Simulation summary

With r2SCAN+rVV10, we obtain for CaLaCuSe3 in Cmcm (remark: without LO-TO splitting) a highest-frequency Γ mode without LO–TO splitting of 197 cm^-1.
Calculations on HoAsSe in Pnma, orthorhombic with DFT (r2SCAN) (remark: without LO-TO splitting) yield a highest-frequency Γ mode without LO–TO splitting of 191 cm^-1.